Crystal & Symmetry & Case & Method & Result \\
\hline
barium hafnium titanium oxide (Ba$_{8}$HfTi$_{7}$O$_{24}$) & I4mm & (100) surface plane & DFT-r2SCAN & surface formation energy 1.14 J/m2 \\
wurtzite-derived Mg$_{2}$PN$_{3}$ & - & - & r2SCANh & net spin moment 0.00 μB/atom \\